La(iPrCp)3 adsorbed on α-cristobalite SiO2(101) with 4.9 single silanols per nm² (coverage 0.61 per nm², intact) was studied in rev-vdW-DF2//r²SCAN+rVV10 (remark: the same calculation in r2SCAN+rVV10 missed its lab check), where its energy of adsorption, negative when adsorption is favorable equals -1.34 eV.

H transfer to the surface, SiH2OC(CH3)(CHC(CH3)(O))* → SiHOC(CH3)(CHC(CH3)(O))* + H*, on Mo(110) was studied in optB88-vdW//rev-vdW-DF2 (remark: not checked against measurements), where its ΔE of reaction with adsorbates at infinite separation equals -0.22 eV.

the electron-induced heterolysis InH(NH2) → InH⁺ + NH2⁻ in the gas phase was studied in ωB97M-V//ωB97X-D3(BJ) (remark: not checked against measurements), where its 0 K thermochemical limit for the reaction equals 9.01 eV.

A Zn atom (bonded to 4 O; to 5 O without the defect; 3.58 Å from the defect) at interstitial H (charge +1; as a hydroxyl; nearest metals Ga at 2.5 Å, In at 2.7 Å, In at 2.7 Å, In at 2.8 Å and Zn at 3.1 Å) in underdense amorphous InGaZnO4 of density 5.53 g/cm³ was studied in LAK on r²SCAN geometries (remark: such values missed their lab check; a learned potential made the glass), where its zinc-67 quadrupolar coupling C_Q equals -18.8 MHz.

Within PBE0-D3(BJ)//ωB97X-D3(BJ), the gas-phase oxidative addition CoCp(CO) + CH3OH → CoH(CH3O)Cp(CO) (remark: the same calculation in ωB97M-V missed its lab check on transition metals' reaction enthalpies) is found to have an enthalpy of reaction at 298 K of 58.6 kJ/mol.

the gas-phase dissociative ionization e⁻ + BCl2(StBu) → BCl2⁺ + StBu + 2 e⁻ was studied in ωB97M-V//ωB97X-D3(BJ) (remark: not checked against measurements), where its 0 K thermochemical limit for the reaction equals 11.67 eV.

1/2[1-10](111) slip in Si in Fd-3m (in the shuffle set, with 10×10²⁰ free electrons per cm³) was studied in PBEsol on r²SCAN geometries (remark: not checked against measurements), where its γ_usf with in-plane atomic positions held fixed and relaxation along the plane normal equals 1305 mJ/m².

Within harmonic transition-state theory on RPBE//rev-vdW-DF2, CH3N(CH2)CHCHN(CH3)CH3* ⟶ CH3N(CH2)CHCHN(CH2)CH3* + H* at the Ni-terminated (100) facet of δ-phase Ni2Si (lattice constants b < a < c) is found to have a log10(k1/s⁻¹), forward step, T = 200 °C of 5.7, a log10(k1/s⁻¹), forward step, T = 300 °C of 6.9, a log10(k1/s⁻¹), forward step, T = 400 °C of 7.8 and a base-10 logarithm of the per-site reverse rate constant in s⁻¹ at 300 °C and unit coverages of 8.4.

Within DFT (LDA), Hf0.5Zr0.5O2 (polar orthorhombic Pca2₁) doped with La on 6.25% of the cation sublattice and charge-balanced by vacancies on 1.56% of O sites (clamped to the polar phase's (111) plane at +1% biaxial strain, in its own lowest orientation, one quasi-random Hf15Zr15La2O63 cell) (remark: not checked against measurements) is found to have a shortest pseudocubic lattice parameter of 5.044 Å, an intermediate edge length of the pseudocubic cell of 5.078 Å and a longest pseudocubic lattice parameter of 5.242 Å.

Within harmonic transition-state theory on RPBE//rev-vdW-DF2, the reaction CCHCHCCHC* → CHCCHCHC* + C* on Rh(111) precovered with 4.0 N per nm² (1.01 nm² cell) (remark: the layer rearranges into a higher form than its reference, and a lower one may exist) is found to have a log10(k1/s⁻¹), forward step, T = 200 °C of 0.4, a log10(k1/s⁻¹), forward step, T = 300 °C of 2.7, a log10(k1/s⁻¹), forward step, T = 400 °C of 4.4 and a base-10 logarithm of the per-site reverse rate constant in s⁻¹ at 300 °C and unit coverages of 2.0.

The reaction Ru(PhEt)(Et-chd) → Ru(PhEt)* + Et-chd (Ru(PhEt)(Et-chd) = (1-ethyl-1,4-cyclohexadiene)(ethylbenzene)ruthenium) on a-TiO2 with a surface OH coverage of 4.1 per nm² (1.46 nm² cell, gas at 10 Pa) was studied in transition-state theory on HSE06-D3(BJ)//r²SCAN+rVV10 (remark: r2SCAN+rVV10 missed its lab check on sticking probabilities; a higher saddle may lie on the way; a lower path may exist; an upper limit; its electronic state is in doubt; may be too low, as electrons probably enter the slab's coarsely sampled conduction band; one patch of a glass that a learned potential made), where its decadic logarithm of the reaction probability per incident molecule at 250 °C equals -5.6.

Within r²SCAN+rVV10, H2 adsorbed on amorphous Al2O3 with 7.2 OH per nm², carrying the product of MoF6 → MoF5* + F* (with one of the surface's O pulled off it and onto the Mo in the product's settled form, so that the unit has no bond to the surface) (1.11 nm² cell) (remark: one patch of a glass that a learned potential made; the precursor's own reaction is doubtful; the slab has a lower form) is found to have a supercell dipole moment change due to adsorption, positive when the positive end points to the vacuum of 0.04 e Å, a zero-point energy correction to the adsorption energy of 0.08 eV and a ΔS_ads^harm at 250 °C, 1 bar of -87 J/(mol K).

Within rev-vdW-DF2, the surface reaction Al(N(CH3)2)(CH3O)(ads) → Al(CH3O)(ads) + N(CH3)2(ads) on the Al termination of Al3Ta(110) is found to have a stretched Al-N bond length in the TS geometry (bond breaking) of 3.13 Å, a transition-state imaginary-mode wavenumber with immobile slab atoms, sign dropped of 144 1/cm, a Bader charge on the adsorbate in the transition state (net) of -1.05 e and a ZPE difference between transition state and initial state of -0.06 eV.

Within LC-ωPBE-D3(BJ)/SMD//B3LYP-D4, the aqueous cleavage of the Si-N bond of Si(NH2)2(OH)-NH2 (a cluster model of silicon nitride) by HF with H3O⁺ (3 further explicit waters, etchant at 1 mol/L, its parts already together, associative path) (remark: this method missed its lab check; another path, with a much lower barrier, may be taken instead; ωB97M-V's Si-N barriers are far below those from measured etch rates) is found to have a Gibbs free energy barrier at 25 °C (largest rise from the reactants or any preceding minimum) of 53.3 kJ/mol and a lg(k/s⁻¹) per bond from Eyring theory at 25 °C and c(preassociated etchant) = 1 mol/L of 3.5.

The reaction Ca* + F* + SiCl4(g) → CaCl* + SiFCl3(g) at a top Ca atom (originally bonded to 7 F) on CaF2(111) surface (1.52 nm² cell) was studied in RPBE//r²SCAN+rVV10 (remark: not checked against measurements), where its ligand-uptake reaction energy equals -0.45 eV.

A Na-for-Si substitution (NaSi) in 4H-SiC in P63mc (4H polytype, quasi-cubic (k) Si site, neutral, 3 unpaired electrons, 1e20 defects/cm³, averaged over directions) was studied in r²SCAN + T-matrix and Boltzmann transport (remark: this method missed its lab check; leaves out scattering by the defect's spin or reorientation; the change in the bonds probably reaches beyond the atoms calculated), where its κ_lat at 300 K with the defects modeled as pure mass disorder equals 418 W/m·K and its lattice thermal conductivity at 300 K with defect scattering from force-constant changes only equals 174 W/m·K.

Within r²SCAN+rVV10, the reaction HfCl3* → HfCl2* + Cl* (further dissociation; following HfCl4 → HfCl3* + Cl*; the grafted Hf is bonded to one N of the surface) on bare TiN(100) (1.16 nm² cell) (remark: its electronic state is in doubt) is found to have a zero-point energy difference between transition state and initial state of -0.01 eV and a zero-point energy correction to the reaction energy of -0.01 eV.

the dissociation of adsorbed SiBrCl2 into adsorbed SiBrCl and Cl on Si/Ti-terminated C54 TiSi2(131) (a < b < c setting) was studied in rev-vdW-DF2, where its stretched Cl-Si bond length in the TS geometry (bond breaking) equals 2.74 Å, its transition-state imaginary-mode wavenumber with immobile slab atoms, sign dropped equals 108 1/cm, its Bader charge on the adsorbate in the transition state (net) equals -0.90 e and its ZPE difference between transition state and initial state equals -0.01 eV.

Within HSE06 on r²SCAN+rVV10 geometries, antipolar orthorhombic (Pbca) ZrO2 with Y on 3.12% of the cation sites and Nb on 3.12% of the cation sites (stress-free, one quasi-random Zr30YNbO64 cell) (remark: not checked against measurements) is found to have a relative energy (polar Pca2_1 phase = 0) of -7.1 meV per formula unit.

Within r²SCAN-D4//ωB97X-D3(BJ), gaseous Si(CH2Ph)Cl3 (name: (benzyl)trichlorosilane) (remark: not checked against measurements) is found to have a vertical ionization potential of 8.71 eV, an adiabatic ionization energy of 8.43 eV and a vertical detachment energy of the anion of 2.70 eV.

Al-substituted polar orthorhombic Hf0.5Zr0.5O2 with Al on 6.25% of cation sites, having compensating vacancies on 1.56% and uncompensated vacancies on 1.56% of its O sites (stress-free, one quasi-random Hf15Zr15Al2O62 cell, uniform polarization reversal with the polar and spacer layers swapping roles) was studied in DFT (LDA) (remark: the same calculation in r2SCAN+rVV10 missed its lab check; real films switch at far lower fields), where its forward intrinsic coercive field (maximum-slope estimate from the switching path) equals 9.7 MV/cm and its Ec,int from the path's maximum slope, backward direction equals 4.5 MV/cm.

Within DFT (LDA), sphalerite-structure GaN:(Mg,Ti) with 25 at.% Mg and 25 at.% Ti relative to all cations (stress-free, one quasi-random Ga24Mg12Ti12N48 cell) (remark: not checked against measurements) is found to have an a-axis length of 4.526 Å.

Within scalar-relativistic Hartree-Fock, the isolated neutral V–Ir diatomic system (lowest electronic state found, relative to the separate atoms) (remark: not checked against measurements; lacks spin-orbit coupling, which matters here) is found to have an E_int at R = 1.6 Å of 7.813 eV and an E_int at R = 1.8 Å of 3.576 eV.

cyclo[CCCH2CHCHCHCHCH]* + * → cyclo[CCCH2CHCHCCHCH]* + H* on IrAl(110) (Al/Ir-terminated) was studied in harmonic transition-state theory on optB88-vdW//rev-vdW-DF2 (remark: the same calculation in rev-vdW-DF2 missed its lab check on barriers), where its log10(k1/s⁻¹), forward step, T = 200 °C equals -0.9, its log10(k1/s⁻¹), forward step, T = 300 °C equals 1.6, its log10(k1/s⁻¹), forward step, T = 400 °C equals 3.4 and its base-10 logarithm of the per-site reverse rate constant in s⁻¹ at 300 °C and unit coverages equals 2.7.